- Co3Ni4 [R3]: OFR2 (remark: doubtful: it includes the strain energy of another functional's geometry) formation energy from the elements 0.00 eV/atom
- Cu₂WCl₆ [R3]: r2SCAN+D3(BJ) (remark: doubtful: a missing or small moment may come from starting with too little spin, or none) calculated energy band gap 0.00 eV
- NaAuCl₄ [C2/c]: TPSSh calculated energy band gap 2.59 eV
- AuPbTeF [P4/nmm]: DFT (PBEsol) lowest optical phonon frequency at Γ (imaginary shown as negative) -30.55 cm-1
- Ta₂MoSi₂ [P4/mbm]: hybrid DFT (HSE06) elastic tensor component C33 316.3 GPa, elastic tensor component C44 168.0 GPa, Poisson's ratio (Voigt–Reuss–Hill average) 0.258, aggregate compressional wave velocity V_P 6.085 km/s, v_t (polycrystal) 3.477 km/s, Debye temperature derived from elastic moduli 465.4 K
- W₄S₄Te₃Se [Cm], -1.6% axial strain in the [010] direction: optB88-vdW (remark: doubtful: the gap is so narrow that the bands may be crossed or inverted) calculated energy band gap 0.02 eV
- IrCoNi₂Al₄ [I4mm]: DFT (PBEsol) density of states within about 0.2 eV of the Fermi energy 0.536 states/eV per atom, Hill-averaged shear modulus G_H 65.70 GPa, E_VRH 177.0 GPa, elastic tensor component C11 321.8 GPa, elastic tensor component C12 73.05 GPa, elastic tensor component C13 183.4 GPa
- C₄H₈N₂O₂Te [P-1]: HSE06+D3 density 2.261 g/cm³, ⟨d_NN⟩ 1.181 angstrom, cell parameter a 6.092 angstrom, lattice constant b 7.229 angstrom, lattice parameter c 8.715 angstrom, avg. NN distance at the Te site (2 neighbors) 2.110 angstrom